We ran ωB97M-V/SMD//B3LYP-D4 on the reaction of aqueous F⁻ and NH4⁺ with Si(SiH3)(OH)2-H that breaks its Si-H bond (a cluster representing silicon) (3 further explicit waters, etchant at 1 mol/L, its parts already together, associative path) (remark: this method missed its lab check; the change with temperature is unreliable) and found that its Gibbs free energy barrier at 80 °C (largest rise from the reactants or any preceding minimum) is 74.3 kJ mol⁻¹ and its lg(k/s⁻¹) per bond from Eyring theory at 80 °C and c(preassociated etchant) = 1 mol/L is 1.9.
When diffusion of the pair of substitutional Mg and a vacancy on Si sites along the (110) twin boundary in MnP-type NiSi is calculated with r2SCAN (remark: not checked against measurements), the segregation energy referenced to the identical defect in bulk NiSi (negative values favor segregation) is -1.19 eV.
When an In atom (bonded to 6 O; 3.80 Å from the defect) at interstitial H (charge +1; as a hydroxyl; nearest metals Zn at 2.3 Å, Ga at 2.4 Å, In at 2.6 Å, Ga at 3.0 Å and In at 3.0 Å) in a-InGaZnO (In:Ga:Zn = 3:2:1) is calculated with r2SCAN (remark: such values missed their lab check, which had only other elements; a learned potential made the glass), the ¹¹⁵In NMR quadrupolar coupling parameter C_Q is 358 MHz and the asymmetry parameter η of the electric field gradient tensor is 0.73.
We ran rev-vdW-DF2 on N adatom on Ir(111) precovered with 5.8 N atoms per nm² (1.03 nm² cell) and found that its d(N_ads–Ir_surf), shortest is 1.97 Å.